First-principles data

| Crystal | Symmetry | System | Theory | Remark | Result |
|---|---|---|---|---|---|
| Mo3Ag | Cmmm | - | EAM (force field) | - | volume 16.3 Å³/atom |
| PtZnCo7 | Imm2 | - | PET-OMat-S (machine-learned potential) | - | volume 11.8 Å³/atom |
| Sn3Ge7Si6 | R3m | neutral Si vacancy (site 1 of 6), 48-atom cell, from the pure elements | PBEsol | doubtful: it relaxed to a cell whose proportions differ from the given one's by over 8% | defect formation enthalpy ΔHf 2.45 eV |
| SrPtIn | - | (001) film, about 14 Å thick (on the ordered crystal's own axes), with Au for the outermost Pt | HSE06 | - | computed bandgap energy 0.00 eV |
| hafnium zirconium niobium sulfide (Hf2ZrNb2S10) | P3m1, #156 | neutral sulfur monovacancy (site 9 of 10), 45-atom supercell, elemental reference states | HSE06+D3(BJ) | doubtful: it includes the strain energy of another functional's geometry | defect formation enthalpy ΔHf 2.03 eV |
| intermetallic La2Zn5Sn | P21/m, #11 | substitutional calcium on the lanthanum site (15-fold site), 1/8 substitution | r²SCAN+rVV10 | - | energy of substitution 0.69 eV |
| intermetallic ZrRhPdAl | I-4m2, #119 | (100) surface, film 8.3 angstroms in thickness | r²SCAN+rVV10 | - | mean density of states in a window of roughly ±0.2 eV centred on EF 0.590 states/eV per atom |
| Sc3Ru2IrAl3 | P-62m | (10-10) surface, 5.9 Å film | LDA | doubtful: it includes the strain energy of another functional's geometry | surface energy γ 1.89 J/m^2 |